First-principles data

According to r²SCAN, the Ir-Sn compound IrSn₂ in Cmce has a shear modulus of 61 GPa and a Young's modulus of 160 GPa.
At the r2SCAN+U+rVV10 level, the thallium copper vanadium oxide TlCu₂VO₅ in P4mm shows a shear modulus of 25 GPa and a Young's modulus of 64 GPa.
According to r²SCAN, Ta₅C₄N in R-3m has a shear modulus of 202 GPa and a Young's modulus of 505 GPa.
At the r²SCAN level, the Li-Hf-Rh-Ga compound LiHfRh₄Ga₂ in P4/mmm shows a shear modulus of 89 GPa and a Young's modulus of 231 GPa.